DFT results

| Compound | Case | Method | Shortest bond from adsorbate O to surface Ru [Å] | C-H bond length within the adsorbate [Å] | C-O bond length within the adsorbate [Å] | O-H bond length within the adsorbate [Å] |
|---|---|---|---|---|---|---|
| CH3OH adsorbed on Ru(10-15) in the presence of 1.8 preadsorbed ethylbenzene molecules per nm² | 1.69 nm² cell, PhEt: ethylbenzene | rev-vdW-DF2 | 2.35 | 1.10 | 1.44 | 0.99 |